{"compound": "AgTlMnTe2", "space_group": "F222", "method": "HSE06", "maximum atom-resolved spin moment [Bohr magnetons]": 4.355}
{"compound": "In2SnGeGa2Se6", "space_group": "Amm2", "system": "biaxially strained by +1.5% in the (001) plane", "method": "r2SCAN", "longest center-to-vertex distance in the In coordination polyhedron [Å]": 3.029, "out-of-plane strain normal to (001) [%]": -2.025}
{"compound": "CdSiP2", "space_group": "I-42d", "system": "-2.4% uniaxial strain along [110]", "method": "WC", "computed direct gap E_g,dir [eV]": 1.355, "measured": "unstrained CdSiP2 (chalcopyrite, I-42d): smallest direct gap = 2.65 eV (293 K, thermoreflectance)"}
{"compound": "BaCu2TiS4", "space_group": "I222", "method": "r2SCAN", "directionally averaged hole effective mass (harmonic mean) [m₀]": 0.564}
{"compound": "chalcopyrite cadmium silicon arsenide", "system": "-2.25% biaxial (100) strain at constant perpendicular cell length", "method": "vdW-DF2", "effective mass of electrons [m₀]": 0.06}
{"compound": "RbMnSb", "space_group": "P4/nmm", "system": "keeping the RbMnBi lattice", "method": "PBEsol+SOC", "net magnetization [μB per atom]": 1.44}
{"compound": "Cd3HgS4", "space_group": "Amm2", "system": "-0.75% biaxial strain in the (010) plane", "method": "HSE06", "longest center-to-vertex distance in the Hg coordination polyhedron [Å]": 2.617, "out-of-plane strain normal to (010) [%]": 0.899}
{"compound": "LaScAl2O6", "space_group": "P4/mmm", "system": "at 3 gigapascals", "method": "r2SCAN", "volume per atom [Å^3/atom]": 10.0}
{"compound": "TiMo2", "space_group": "Fd-3m", "method": "vdW-DF-cx", "electronic DOS in a window of about ±0.2 eV centered on the Fermi energy [states/eV per atom]": 0.585}
{"compound": "HfNbS3Te", "space_group": "P3m1", "method": "RPA@r2SCAN", "formation energy per atom [eV/atom]": -1.20}
{"compound": "CuVO3", "space_group": "Im-3", "system": "biaxially strained by -0.8% in the (111) plane", "method": "PBEsol+DMFT", "maximum long-time d-shell magnetic moment in the paramagnetic phase [Bohr magnetons]": 0.634, "instantaneous d-shell moment (maximum over sites) [Bohr magnetons]": 1.536, "quasiparticle mass enhancement 1/Z": 3.141}
{"compound": "CaRuC", "space_group": "P4/nmm", "system": "at 1.5 gigapascals", "method": "r2SCAN", "computed VBM–CBM gap [eV]": 0.00}
{"compound": "BaAgIn6", "space_group": "P4/mmm", "method": "PBEsol+D3", "electronic DOS in a window of about ±0.2 eV centered on the Fermi energy [states/eV per atom]": 0.291}
{"compound": "MgCu2GeSe4", "space_group": "I-4", "method": "PET-OMAD-S (machine-learned potential)", "remark": "without LO-TO splitting", "highest-frequency Γ mode without LO–TO splitting [cm⁻¹]": 289}
{"compound": "Pt5GaAs", "space_group": "P4/mmm", "method": "r2SCAN", "reflectance (589 nm) [%]": 64.81, "RI at 589 nm": 3.954, "imaginary part of the refractive index at 589 nm": 4.516, "imaginary part of the refractive index at 193 nm": 1.880}
{"compound": "UPt2", "space_group": "Cmcm", "method": "r2SCAN", "electronic DOS in a window of about ±0.2 eV centered on the Fermi energy [states/eV per atom]": 0.891, "spin polarization near E_F [%]": 43.54, "maximum atom-resolved spin moment [Bohr magnetons]": 1.905}
{"compound": "Fe2Ga2S5", "space_group": "P63/mmc", "method": "LDA", "computed VBM–CBM gap [eV]": 0.00}
{"compound": "Al2B4As3PSb2", "space_group": "Cm", "system": "-3% strain applied along the [010] axis", "method": "r2SCAN", "volume per atom [Å^3/atom]": 17.5}
{"compound": "cadmium aluminate", "space_group": "P21/m", "method": "SevenNet-l3i5+D3(BJ) (machine-learned potential)", "remark": "without LO-TO splitting", "highest-frequency Γ mode without LO–TO splitting [cm⁻¹]": 762}
{"compound": "Al2NiCu2", "space_group": "I4/mmm", "method": "MACE-MPA-0 (machine-learned potential)", "formation energy per atom [eV/atom]": -0.38}
{"compound": "ZrGaCd2", "space_group": "I4/mmm", "method": "PET-OMAD-S (machine-learned potential)", "remark": "without LO-TO splitting", "highest-frequency Γ mode without LO–TO splitting [cm⁻¹]": 200}
{"compound": "SrZn2YTe4", "space_group": "P2/m", "method": "HSE06", "electronic DOS in a window of about ±0.2 eV centered on the Fermi energy [states/eV per atom]": 0.388, "shear modulus (VRH average) [GPa]": 12.20, "Hill-averaged Young's modulus [GPa]": 32.97, "polycrystalline Poisson's ratio ν (Hill average)": 0.352, "polycrystalline longitudinal elastic wave velocity v_l [km s⁻¹]": 3.059, "transverse elastic wave velocity in the polycrystal [km s⁻¹]": 1.464}
{"compound": "Mg2ZnO3", "space_group": "I4/mmm", "system": "+0.5% biaxial strain in the (100) plane", "method": "mBJ", "effective mass of electrons [m₀]": 0.39}
{"compound": "Cu2ZnSiO4", "space_group": "C2/m", "method": "GAM", "volume per atom [Å^3/atom]": 11.1}